First-principles data

crystal; space group; case; method; result; measured
chalcopyrite copper gallium diselenide; #122; -; PBEsol; "lattice constant a 5.575 Å; length of lattice vector c 11.08 Å; density 5.616 g/cc; average nearest-neighbor distance 2.397 Å; minimum first-shell distance around Ga 2.434 Å; d_max from Ga to its first coordination shell 2.434 Å"; a = 5.59, c = 10.974 Å (chalcopyrite), density = 5.56 g/cm³ (chalcopyrite)
Ti3PtSi4; Pm; +1% biaxial strain in the (001) plane; PBEsol; "lattice constant a 4.973 Å; unit-cell edge length b 3.752 Å; length of lattice vector c 6.246 Å; density 6.431 g/cc; average nearest-neighbor distance 2.479 Å; minimum first-shell distance around Si 2.443 Å"; -